With r²SCAN+rVV10//rev-vdW-DF2, we obtain for the reaction Ti(N(CH3)2)2(NH3)(Cp)* → Ti(N(CH3)2)2(NH2)(Cp)* + H* on N/Ti-terminated TiN(100) (remark: this method puts whole depositions too far uphill) a reaction energy at infinite separation of the adsorbed species of -0.69 eV.
Calculations on an O atom (bonded to 3 Ga at 1.86 to 1.93 Å) in amorphous GaZnO_x (Ga/Zn = 1/1) (quenched sample no. 2, free of defects) with HSE06 on r²SCAN geometries (remark: such values missed their lab check; a learned potential made the glass) yield a ¹⁷O quadrupolar coupling constant C_Q of 5.40 MHz.
With rev-vdW-DF2, we obtain for CH3C(CH3)N(ads) → CH3C(CH2)N(ads) + H(ads) on the Mo(110) surface a stretched C-H bond length in the TS geometry (bond breaking) of 1.44 Å, a TS imaginary mode frequency with a frozen slab (absolute value) of 849 1/cm, a net adsorbate charge at the transition state from Bader analysis of -1.11 e and a zero-point vibrational energy correction to the forward reaction barrier of -0.13 eV.
With DFT (r2SCAN), we obtain for a Zn atom (bonded to 4 O; 3.53 Å from the defect) at an O vacancy holding one H (charge +1; as H on metal; the missing O was bonded to 1 In, 1 Ga and 2 Zn; nearest metals In at 1.9 Å, Zn at 2.0 Å, Zn at 2.1 Å, Ga at 2.2 Å and Ga at 3.6 Å) in amorphous In-Ga-Zn-O (In:Ga:Zn = 2:1:1) (remark: not checked against measurements; a learned potential made the glass; without the cell's charged background, about 0.2 eV higher per unit of positive charge; with the core hole its sign may differ) a Zn 1s binding energy shift in the initial-state approximation, relative to the Zn mean in the pristine film of -0.24 eV and a change in the atom's initial-state Zn 1s binding energy on introducing the defect of -0.25 eV.
With PBEsol + a wind-force scattering model, we obtain for a single Si self-diffusion hop by the vacancy mechanism in RhSi (space group #62) (jump distance 3.62 Å, fractional displacement (0.13, -0.5, -0.5)) (remark: the same calculation in r2SCAN missed its lab check; may be far off, as the crystal has few carriers; its sign is often wrong in transition metals) an electron-wind coefficient K = Z*_wind ρ for current along the jump (negative for a push along the electron flow) of 524 μΩ cm.
Calculations on an isolated slab with 8 metal-atom layers built from bulk P42/nmc ZrO2 in the (001) orientation (indices for (a, b, c) = (3.6, 3.6, 5.2) Å, 2 H2O(ads) per 26 Å² on each side) with LDA on r²SCAN+rVV10 geometries (remark: not checked against measurements; it may have no barrier to the lower form; sensitive to the arrangement of H; only metastable) yield an abs. face-to-face vacuum-level offset of 0.01 eV.
Calculations on antisite mixing between the sublattices of IrAl (space group #221) (chemical long-range order 0.91 on a scale from 0 for random to 1 for ordered, stationary atoms, mean over directions) with PBEsol + Kubo-Greenwood (remark: not checked against measurements; over 15% unsure, as the sampled cells differ; spin-orbit coupling, which is left out, would probably raise it; a cell changed shape, which a film might not allow) yield a residual electrical resistivity of 175 μΩ cm.
Calculations on an O atom (neighbours In at 2.09 Å (which has 4 O), In at 2.12 Å (5 O), In at 2.19 Å (6 O), Zn at 2.30 Å (5 O); 2.5 Å from the defect) at interstitial H (charge -1; as H on metal; nearest metals In at 2.0 Å, In at 2.0 Å, Zn at 2.8 Å, In at 2.9 Å and In at 3.8 Å) in amorphous InZnO_x (In/Zn = 1/1) with LAK ΔSCF on r²SCAN geometries (remark: not checked against measurements; a learned potential made the glass; usually not the lowest form at this charge; without the cell's charged background, about 0.2 eV higher per unit of positive charge) yield a core-electron binding energy shift ΔCEBE of O 1s from the O mean in the defect-free film of -0.51 eV.
With rev-vdW-DF2, we obtain for the band of the bend of CH bonded to two C and Hf (mixed with the C-C stretch of CH bonded to two C and Hf; the 4th highest in wavenumber of 6 such; 2 modes per cell) at the reacting site after the step O-H* + HfCp(NMe2)3 → O-Hf(C5H5)(NMe2)2* + HNMe2 on alpha-cristobalite SiO2 (101) surface carrying 4.9 × 10¹⁴ single silanols/cm² (cell area 1.6 nm²) (remark: such values missed their lab check in r2SCAN+rVV10; the product may have lower forms) an ω_harm (intensity-weighted mean) of 1009 1/cm.
With LAK with a full core hole on r²SCAN geometries, we obtain for an O atom (neighbours Ga at 1.93 Å (which has 6 O), In at 2.16 Å (5 O), In at 2.19 Å (5 O)) in amorphous InGaZnO4 (a-InGaZnO4) (pristine, quenched model 4, 1 eV broadening, energies calibrated against the measured ZnO peak) (remark: such values missed their lab check; a learned potential made the glass) an onset energy of the oxygen K-edge NEXAFS spectrum at the 0.25 Mb level of 531.45 eV, an O K-edge absorption centroid position in the 528–548 eV window of 538.26 eV, a photon energy of the 1st of 3 absorption maxima at the oxygen K edge of 532.7 eV, an O K-edge NEXAFS peak energy (2nd peak out of 3) of 534.6 eV and an energy position of peak 3 of 3 in the O K-edge absorption spectrum of 539.0 eV.
Calculations on the gas-phase ion-pair formation e⁻ + Sn(OMe) → Sn⁺ + OCH3⁻ + e⁻ with B2GP-PLYP-D3(BJ)//ωB97X-D3(BJ) (remark: not checked against measurements) yield a thermodynamic threshold energy at 0 K of 8.76 eV.
With r²SCAN+rVV10, we obtain for the reaction Si-Si + H2O → Si-OH + H-Si of one molecule with one Si-Si bond in a-Si:H with 10 at.% H (H12Si108 model) (at one 2.43 Å bond picked for a low transition state and for a low product, with the attacked Si bonded to 4 Si, and the leaving Si to 4 Si at angles of 62°, 91° and 119° to the bond, with the molecule beside it, before it reacts) (remark: a learned potential made the glass) a distance d between the Si at the site of attack and the leaving Si of 2.38 Å, a Si···O separation of the attacked centre and the guest molecule's O of 3.04 Å, an O–H distance (O from the molecule, H the transferred atom) of 0.98 Å and a Si(leaving)–H(transferred) distance of 4.05 Å.